{"compound": "cubic palladium diselenide", "system": "substitutional Ge on the Pd site (Ge_Pd), 1 in every 8 substituted", "method": "HSE06 hybrid DFT", "substitution energy [eV]": 1.09}
{"compound": "UNi₄Zn", "space_group": "#216", "system": "substitutional Co on the Ni site (Co_Ni), 1 in every 16 substituted", "method": "r2SCAN meta-GGA", "substitution energy [eV]": 0.38}
{"compound": "Hf2S2SeTe", "space_group": "P1", "system": "P substituting for S (site 2 of 4), 1 in 8", "method": "HSE06+D3(BJ)", "substitution energy [eV]": 2.55}
{"compound": "Ga₃Al₃PAs₅", "space_group": "#25", "system": "substitutional Zn on the Ga site (Zn_Ga) (next to 3 As and 1 P), 1 in every 6 substituted", "method": "HSE06 hybrid DFT", "substitution energy [eV]": 1.20}
{"compound": "zinc aluminate spinel", "system": "substitutional As on the Zn site (As_Zn), 1 in every 4 substituted", "method": "r²SCAN+rVV10", "substitution energy [eV]": 5.39}
{"compound": "Ti2CuH2", "space_group": "I4/mmm", "system": "Ni substituting for Cu, 1 in 5", "method": "AM05", "remark": "doubtful: it includes the strain energy of another functional's geometry", "substitution energy [eV]": -0.39}
{"compound": "Hf3Ge2", "space_group": "P4/mbm", "system": "Ti substituting for Ge, 1 in 12", "method": "DFT (PBEsol)", "substitution energy [eV]": 2.70}
{"compound": "LuScTa₂O₈", "space_group": "#3", "system": "substitutional Mo on the Ta site (Mo_Ta) (site 2 of 2), 1 in every 4 substituted", "method": "DFT-LDA", "remark": "doubtful: it includes the strain energy of another functional's geometry", "substitution energy [eV]": 3.95}
{"compound": "Zr2C", "space_group": "C2/m", "system": "Cl substituting for C, 1 in 12", "method": "r2SCAN meta-GGA", "substitution energy [eV]": 1.01}
{"compound": "LaScC", "space_group": "#59", "system": "substitutional Y on the La site (Y_La), 1 in every 12 substituted", "method": "SevenNet-l3i5 (machine-learned potential)", "remark": "doubtful: it relaxed to a cell whose proportions differ from the given one's by over 8%", "substitution energy [eV]": 0.01}
{"compound": "VCr₂Mn", "space_group": "#139", "system": "substitutional Cd on the Mn site (Cd_Mn), 1 in every 8 substituted", "method": "TM", "remark": "doubtful: it includes the strain energy of another functional's geometry", "substitution energy [eV]": 3.03}
{"compound": "2H-WTe2", "space_group": "P63/mmc", "system": "I substituting for Te, 1 in 16", "method": "r²SCAN+rVV10", "substitution energy [eV]": 1.05}
{"compound": "CuPS₃", "space_group": "#136", "system": "substitutional Se on the S site (Se_S) (2-fold site), 1 in every 24 substituted", "method": "DFT (PBEsol)", "substitution energy [eV]": 0.30}
{"compound": "Pb₄Sn₃S₆Se", "space_group": "#8", "system": "substitutional Au on the Pb site (Au_Pb) (site 1 of 4), 1 in every 12 substituted", "method": "r²SCAN+rVV10", "remark": "doubtful", "substitution energy [eV]": 1.72}
{"compound": "PdNiIn₄", "space_group": "#69", "system": "substitutional Mg on the In site (Mg_In), 1 in every 16 substituted", "method": "r²SCAN+SOC", "remark": "doubtful: it includes the strain energy of another functional's geometry", "substitution energy [eV]": -0.25}
{"compound": "Rh₂Al₅", "space_group": "#194", "system": "substitutional W on the Rh site (W_Rh) (12-fold site), 1 in every 8 substituted", "method": "BLYP", "remark": "doubtful: it includes the strain energy of another functional's geometry", "substitution energy [eV]": 2.73}